Task: estimate the r2SCAN meta-GGA result for trigonal CdZn3S4 (P3m1).
Answer: minimum optical phonon frequency ω_min at the Γ point (imaginary modes negative) 42.06 cm-1

Task: estimate the DFT (PBE) result for HfSiO4 (Cmmm) (+1.5% uniaxial strain along [001], other dimensions held).
Answer: minimum optical phonon frequency ω_min at the Γ point (imaginary modes negative) 157.7 cm-1

Q: What does DFT (PBE) give for Mo6IrPt (Pm-3)?
A: The minimum optical phonon frequency ω_min at the Γ point (imaginary modes negative) is 89.99 cm-1.

Q: What does DFT (PBEsol) give for a 2D slab of PbSe (in-plane uniaxial ε = +0.5%, ⊥ shortest lattice translation)?
A: The minimum optical phonon frequency ω_min at the Γ point (imaginary modes negative) is 35.64 cm-1.

Q: What does DFT-LDA give for rhombohedral AgBiSbI (R3m)?
A: The minimum optical phonon frequency ω_min at the Γ point (imaginary modes negative) is 50.34 cm-1.

Q: What does DFT (PBE) give for hexagonal MoNbN2 (P-6m2)?
A: The minimum optical phonon frequency ω_min at the Γ point (imaginary modes negative) is 150.7 cm-1.

Task: estimate the MACE-MPA-0+D3(BJ) (machine-learned potential) result for AlB3N3P (Pmm2).
Answer: minimum optical phonon frequency ω_min at the Γ point (imaginary modes negative) -232.8 cm-1

Q: What does DFT (PBE) give for CdZn3S2Se2 (P3m1) (on the lattice of MgZn3S2Se2)?
A: The minimum optical phonon frequency ω_min at the Γ point (imaginary modes negative) is 33.04 cm-1.

Q: What does SevenNet-l3i5+D3(BJ) (machine-learned potential) give for cubic Ba2GaTaO6 (Fm-3m)?
A: The minimum optical phonon frequency ω_min at the Γ point (imaginary modes negative) is 126.3 cm-1.

Task: estimate the SevenNet-l3i5 (machine-learned potential) result for double perovskite Ba2YNbO6.
Answer: minimum optical phonon frequency ω_min at the Γ point (imaginary modes negative) -83.79 cm-1

Task: estimate the DFT (PBE) result for orthorhombic GaInAsSb (Pmm2) (uniaxial strain ∥ [010]: -1%).
Answer: minimum optical phonon frequency ω_min at the Γ point (imaginary modes negative) 49.73 cm-1

Task: estimate the DFT (PBEsol) result for tetragonal InGaY2N4 (P-42m).
Answer: minimum optical phonon frequency ω_min at the Γ point (imaginary modes negative) 116.5 cm-1